Calculated properties

a 4-atom Ta cluster on bare CoSi2(111), ending in a Si-Co-Si trilayer, lowest flat-lying form by r²SCAN+rVV10 → shortest Ta-Ta distance within the cluster 2.66 Å, shortest distance to a surface Co atom 2.24 Å, net Bader charge on the cluster 2.89 e, net Hirshfeld spin moment on the cluster 0.5 μB, adhesion energy against the free cluster frozen in this shape (positive if bound) 21.26 eV